First-principles data

| crystal | symmetry | functional | calculated band gap [eV] |
|---|---|---|---|
| CaNa3Cs4SbTe3 | P2_1/m | HSE06 | 2.1 |